{"compound": "Ag2B2S3Se", "space_group": "C2, #5", "method": "HSE06", "volume per atom [Å³ per atom]": 16.8}
{"compound": "Ba2SrGa2", "space_group": "P-3m1", "method": "PBEsol", "ρ_0λ within the basal plane [10⁻¹⁶ Ω m²]": 30.40, "ρλ along the c-axis [10⁻¹⁶ Ω m²]": 25.93, "VRH Poisson's ratio": 0.297, "polycrystalline P-wave velocity [km/s]": 2.586, "transverse sound velocity v_t of the polycrystalline aggregate [km/s]": 1.389, "Debye temperature Θ_D from the average sound velocity [K]": 139.5}
{"compound": "Li2CdSiSe2STe", "space_group": "Cm", "system": "+1.6% biaxial strain in the (001) plane", "method": "PBEsol", "strain energy [meV/atom]": 1.991, "direction-averaged in-plane stress σ_ip (positive for tension) [GPa]": 0.818}
{"compound": "GaNaAs", "space_group": "C2/m, #12", "method": "LDA", "wavenumber of the lowest-lying optical phonon at the Brillouin zone centre (negative if imaginary) [cm⁻¹]": 77.64}
{"compound": "CdZnMg2Se4", "space_group": "Cm, #8", "system": "biaxially strained by +1% in the (010) plane", "method": "HSE06", "calculated direct gap E_g,dir [eV]": 2.486}
{"compound": "Co3ScLu2C6", "space_group": "C2, #5", "method": "PBEsol", "polycrystalline P-wave velocity [km/s]": 6.377, "transverse sound velocity v_t of the polycrystalline aggregate [km/s]": 3.608, "Debye temperature Θ_D from the average sound velocity [K]": 540.7}
{"compound": "AlPSe4", "space_group": "I-4, #82", "method": "PBEsol", "C33 [GPa]": 35.17, "C44 [GPa]": 23.49, "VRH Poisson's ratio": 0.234, "polycrystalline P-wave velocity [km/s]": 3.133, "transverse sound velocity v_t of the polycrystalline aggregate [km/s]": 1.847, "Debye temperature Θ_D from the average sound velocity [K]": 207.2}
{"compound": "NbVF6", "space_group": "I4/mmm", "system": "+0.5% uniaxial strain along [110]", "method": "r2SCAN", "highest zone-center phonon frequency of the computed cell [cm⁻¹]": 598.2, "largest local spin magnetic moment μ_spin [μB]": 2.253, "strain energy [meV/atom]": 0.306, "axial stress under uniaxial loading (tensile positive) [GPa]": 1.200}
{"compound": "PtSrBa", "space_group": "I4mm, #107", "method": "r2SCAN", "electrical resistivity at 300 K [μΩ cm]": 57.2}
{"compound": "Mo3WO12", "space_group": "P4", "method": "r2SCAN", "highest zone-center phonon frequency of the computed cell [cm⁻¹]": 1046}
{"compound": "Cu3Cd3S2Se4", "space_group": "P-3m1, #164", "method": "HSE06", "volume per atom [Å³ per atom]": 18.9}
{"compound": "InNiRhCd", "space_group": "F-43m, #216", "method": "HISS", "remark": "without LO-TO splitting", "maximum zone-center phonon frequency (no LO-TO splitting) [cm⁻¹]": 193}